Simulation summary

rhombohedral SmSI(0001) grown on rhombohedral Al2O3(01-12), lattice match 2 was studied in r2SCAN+rVV10, where its separation work equals 0.257 J m⁻², its shortest nearest-neighbor distance across the interface equals 3.19 angstrom and its interface dipole potential equals -0.126 eV.
rhombohedral In6WO12(0001) on α-Mg3Sb2(0001) was studied in r2SCAN+rVV10 with HSE06 band edges, where its valence-band edge of In6WO12 above that of Mg3Sb2 equals -3.72 eV and its conduction-band edge of In6WO12 above that of Mg3Sb2 equals -0.515 eV.
B2 PrMg(100) deposited on rhombohedral La4Ti3O12(0001), lattice match 4 was studied in r2SCAN+rVV10 with HSE06 band edges (remark: this method failed a lab check: a barrier's change between two metals on one substrate; 4f levels left out), where its n-type SBH equals 0.341 eV and its p-type SBH equals 4.15 eV.
Hf3GaC2 (space group P63/mmc) was studied in r2SCAN meta-GGA, where its V/N equals 15.0 Å3/atom.
P42/nmc HfO2(100) on Fd-3m C(110), fit 3 was studied in r2SCAN+rVV10, where its shortest nearest-neighbor distance across the interface equals 1.50 angstrom.
Au(001)/lithium niobate-type LiTaO3(10−10) was studied in r2SCAN+rVV10, where its interlayer distance at the interface equals 1.71 angstrom.
scheelite-type SrZnF4(001) grown on tetragonal Cu2WS4(001) was studied in r2SCAN+rVV10, where its separation work equals 0.411 J m⁻², its shortest nearest-neighbor distance across the interface equals 3.08 angstrom and its interface dipole potential equals 0.459 eV.
tetragonal WSi2(110) grown on γ′-Cu3Al(100) was studied in r2SCAN+rVV10, where its separation work equals 3.54 J m⁻², its shortest nearest-neighbor distance across the interface equals 2.50 angstrom and its V_CPD equals -0.650 eV.